compound	symmetry	system	method	remark	result
non-crystalline In–Ga–Zn oxide with [In]:[Ga]:[Zn] = 2:1:1	-	O atom (bonded to 2 In and 1 Ga; 3.73 Å from the defect) at an O vacancy (charge 0; the missing O was bonded to 2 In and 1 Ga; nearest metals Ga at 1.6 Å, In at 1.9 Å, In at 2.6 Å, Zn at 2.7 Å and Zn at 2.9 Å)	r²SCAN	such values missed their lab check; a learned potential made the glass	NQCC C_Q for ¹⁷O 5.98 MHz; quadrupolar asymmetry parameter η_Q 0.49
F loss from YFCl2⁺ to give YCl2⁺ in the gas phase	-	-	ωB97M-V//ωB97X-D3(BJ)	not checked against measurements	ΔE_diss(0 K) 2.88 eV
β-Si3N4(0001) with 6.0 NH2 and 6.0 NH per nm²	-	C atom (in C2F3O2, which has no bond to the surface; bonded to 3 F and C) of reacted CF3COOH (split into C2F3O2 (with no bond to the surface) and H (on N)), coverage 0.67 per nm²	HSE06 ΔSCF on r2SCAN+rVV10 geometries	its lab check passed, but had no case like this; other products may be lower	E_B(C 1s) (adsorbate-free surface E_vac = 0, calibrated to one experimental line) 296.27 eV
adsorbate-free Rh(111)	-	reaction MoF6 → MoF5* + F* (dissociative adsorption), 0.99 nm² supercell	RPBE//r2SCAN+rVV10	r2SCAN+rVV10 missed its lab check on barriers; its electronic state is in doubt; r2SCAN+rVV10's magnetism here may be an artefact	activation energy with respect to the adsorbed reactant 1.14 eV; E_TS relative to separated reactants 1.18 eV; barrier for the reverse reaction 0.08 eV; energetic span δE, max(E_j − E_i) with state j after state i 1.18 eV
cyclo[CH(SiCl3)CHCHCHCH](a) → cyclo[CH(SiCl2)CHCHCHCH](a) + Cl(a) step on a CoSi2(111) slab with Si termination	-	-	optB88-vdW//rev-vdW-DF2	not checked against measurements	reaction energy relative to isolated adsorbed species, without coadsorbate interactions -0.50 eV
clean Si0.5Ge0.5(001)-2×1	-	band of the rock of GeH3 bonded to Si (mixed with the motion of the slab's own bonds; 2 modes per cell) at the reacting site after the step GeH4(g) → GeH3* + H* (at the two atoms of one dimer (bare Si and bare Si)), 2.5 nm² surface cell	r2SCAN+rVV10	the product may have lower forms	intensity-weighted band centre (harmonic) 467 cm⁻¹; harmonic frequency of the deuterated isotopologue (D replacing H) 381 cm⁻¹
non-crystalline In–Ga–Zn oxide with [In]:[Ga]:[Zn] = 1:4:1	-	O atom (bonded to 2 In and 1 Ga; 2.58 Å from the defect) at interstitial H (charge +1; as a hydroxyl; nearest metals Ga at 2.5 Å, Zn at 2.5 Å, In at 3.0 Å, Ga at 3.4 Å and In at 3.4 Å)	r²SCAN	not checked against measurements; a learned potential made the glass; without the cell's charged background, about 0.2 eV higher per unit of positive charge; with the core hole its sign may differ	O 1s binding energy shift without final-state effects, relative to the O average in the defect-free film 0.24 eV; O 1s BE shift (initial state only, same atom, defective minus pristine) 0.11 eV
α-quartz silica	P3_221, trigonal	magnesium-nitrogen pair (Mg_Si–N_O), charge 0, spin 1/2, about C1 symmetry, nucleus: Si with 3 O at 1.59 to 1.62 Å and 1 N at 1.79 Å, 1.79 Å from the atom with the most spin	PBEsol on HSE06 geometries	-	atomic spin population (Voronoi partitioning) 0.015 electrons
neutral Se atom interacting with a neutral Os atom in vacuum	-	most stable electronic state found, E = 0 for the dissociated atoms	scalar-relativistic Hartree-Fock	not checked against measurements	V(r = 0.35 Å) 8840.7 eV; V(r = 0.4 Å) 6050.1 eV; V(r = 0.45 Å) 4270.4 eV; V(r = 0.5 Å) 3059.1 eV; V(r = 0.6 Å) 1597.4 eV; V(r = 0.7 Å) 891.9 eV
one zirconium atom on an unsupported 1H-NbS2 monolayer with a pair of sulfur vacancies stacked directly above one another in the two faces	-	adatom at its adsorption site, supercell with 46 sheet atoms	rev-vdW-DF2	-	adatom-side work function 5.36 eV
clean tungsten (110) surface	-	reaction Hf(NMe2)4 → C8H23HfN4* + H* (by C-H scission; Hf(NMe2)4 = tetrakis(dimethylamido)hafnium) at a full inhibitor layer of bis(dimethylamino)dimethylsilane (bound by SiMe2(NMe2)2 → SiC4H12N* + C2H6N*; 1.3 per nm²), surface cell area 1.48 nm²	rev-vdW-DF2//r2SCAN+rVV10	not checked against measurements; the inhibitors move aside, over an unknown barrier	energy change of reaction from isolated reactants to adsorbed products 0.55 eV
reaction Mo(CH2CHCH2)Cp(CO)2* → MoCp(CO)2* + CH2CHCH2* on Mo(321)	-	-	harmonic transition-state theory on r2SCAN+rVV10//rev-vdW-DF2	the same calculation in rev-vdW-DF2 missed its lab check on barriers; the barrier may be far too high, as the path may not begin at the reactant's lowest pose; no saddle was found on the path	log10(k_1/s⁻¹), forward step, T = 200 °C 1.9; log10(k_1/s⁻¹), forward step, T = 300 °C 4.0; log10(k_1/s⁻¹), forward step, T = 400 °C 5.5; log10 of the reverse rate coefficient in s⁻¹ per surface site at 300 °C, for unit coverages of the reacting species -7.2; base-10 logarithm of the reactive sticking coefficient at 300 °C 0.0
homogeneous gas reaction in which PtCl2(CO)2 and AlH3 swap ligands to yield PtHCl(CO)2 and AlH2Cl	-	-	ωB97X-D3(BJ)	-	298 K reaction entropy at 1 bar 27.5 J/(mol K); ΔZPE of reaction 6.8 kJ mol⁻¹
bare TiN(100)	-	surface Ti atom (bonded to 5 N, and to O of the adsorbate; 0.1 Å below the adsorbate-free surface's top heavy atom; one of 2 alike) beside intact adsorbed tBuCOOH, coverage 0.86 per nm²	r2SCAN on r2SCAN+rVV10 geometries	at best metastable, as a reacted form is lower	net Bader charge of the titanium atom in the ground state 1.87 e; atoms-in-molecules (AIM) charge on Ti with the core vacancy present and its charge counted 1.49 e; spread of initial-state Ti 2p3/2 binding-energy shifts over like sites (maximum minus minimum) 0.21 eV
wurtzite gallium nitride	P6_3mc, hexagonal	tin-vacancy pair (Sn_Ga–V_N), net spin moment: 1 μB for charge +1, 0 μB for charge 0	HSE	such barriers missed their lab check, and real ones can be far lower	ΔE_b for electron capture, q = +1 (classical, from potential energy curves along the configuration coordinate) 0.00 eV; ΔE_b for e⁻ capture (Marcus), initial charge state +1 0.00 eV; E_b,p (classical, CC diagram, q = 0 before capture) 1.55 eV; Marcus barrier for valence-band hole capture by the 0 charge state 1.15 eV
monoclinic HfO2	P21/c	C on O's site next to interstitial H, charge 0, spin 1/2, on the O site with 3 Hf at a mean 2.08 Å, about C1 symmetry, nucleus: O with 4 Hf at 2.15 to 2.26 Å, 2.86 Å from the atom with the most spin	HSE	this charge is never the stable one	¹⁷O hyperfine coupling (A_xx + A_yy + A_zz)/3 -13.7 MHz; uniaxial hyperfine constant b of the oxygen-17 nucleus (A∥ = a + 2b) -4.54 MHz; electric quadrupole interaction constant eQV_zz/h of O-17 -0.66 MHz; electric field gradient asymmetry parameter 0.72; atomic spin population (Voronoi partitioning) 0.032 electrons; l = 0 projected spin population in the atom's PAW sphere 0.002 electrons